DFT results

* monoclinic BaBiCuF$_{7}$ in P2$_{1}$/c: r2SCAN mass density 6.18 g/cm^3, energy relative to competing phases 27 meV atom⁻¹, cohesive energy 4.29 eV/atom
* rhombohedral Ba$_{2}$Si(BF$_{4}$)$_{2}$F$_{6}$ in R3: r2SCAN mass density 3.63 g/cm^3, energy relative to competing phases 30 meV atom⁻¹, cohesive energy 5.37 eV/atom
* tetragonal CeReCl$_{7}$ in P4$_{2}$/mmc: r²SCAN+U mass density 3.09 g/cm^3, energy relative to competing phases 208 meV atom⁻¹, electronic density of states at the Fermi level N(E$_{F}$) 0.49 per eV per atom
* triclinic ordered Hg$_{0.5}$Zn$_{0.5}$As$_{2}$ in P1: r²SCAN+rVV10 mass density 6.29 g/cm^3, energy relative to competing phases 38 meV atom⁻¹, cohesive energy 2.51 eV/atom
* YPdGe in Pmmn: r2SCAN mass density 7.63 g/cm^3, energy relative to competing phases -55 meV atom⁻¹, cohesive energy 5.09 eV/atom, electronic density of states at the Fermi level N(E$_{F}$) 0.30 per eV per atom
* LaHfNbO5 in Pbca: r²SCAN+rVV10 mass density 7.93 g/cm^3, energy relative to competing phases 61 meV atom⁻¹, cohesive energy 7.47 eV/atom
* tetragonal Ru$_{3}$Rh in I4/mmm: r2SCAN mass density 12.42 g/cm^3, cohesive energy 5.99 eV/atom, electronic density of states at the Fermi level N(E$_{F}$) 0.93 per eV per atom
* monoclinic Hg$_{2}$S$_{2}$O$_{7}$ in P2: r2SCAN mass density 4.65 g/cm^3, energy relative to competing phases 34 meV atom⁻¹, cohesive energy 3.49 eV/atom
* cubic Li$_{2}$Pd in Fm$\bar{3}$m: r2SCAN mass density 3.79 g/cm^3, cohesive energy 2.49 eV/atom, electronic density of states at the Fermi level N(E$_{F}$) 0.149 per eV per atom
* tetragonal InTi$_{4}$N$_{5}$ in I4/m: r2SCAN mass density 6.15 g/cm^3, energy relative to competing phases 245 meV atom⁻¹, cohesive energy 5.86 eV/atom, electronic density of states at the Fermi level N(E$_{F}$) 0.42 per eV per atom
* monoclinic Ag$_{2}$SnTe$_{3}$ in C2/m: r²SCAN+rVV10 mass density 7.58 g/cm^3, energy relative to competing phases 24 meV atom⁻¹, cohesive energy 3.02 eV/atom, electronic density of states at the Fermi level N(E$_{F}$) 0.54 per eV per atom
* monoclinic Li$_{2}$Ni$_{2}$(SO$_{4}$)$_{3}$ in C2/c: r²SCAN+U mass density 3.07 g/cm^3, energy relative to competing phases 46 meV atom⁻¹